B3LYP-D4/C-PCM with 12 explicit outer waters run on aqueous-phase [Te(C6H4O2)(OH)2(H2O)], square pyramidal, singlet, ligand bound by 2 phenolic O; ligand, in any protonation state: catecholate finished: average Te–O_phenol distance = 2.087 Å, ⟨r(Te–OOH)⟩ = 2.006 Å, Te–water bond distance (avg.) = 2.681 Å, count of donated hydrogen bonds to outer-sphere water = 4, number of H-bonds accepted from outer-shell waters = 4